[EAM (force field)] monoclinic Co₂Pt₂Ni₃(100) surface in C2/m, 4.0 Å slab: surface energy = 2.54 J/m²
[r2SCAN+SOC] trigonal TaMo₅(112̄0) surface in P3̄m1, 8.9 Å slab (remark: doubtful: it includes the strain energy of another functional's geometry): surface energy = 3.03 J/m²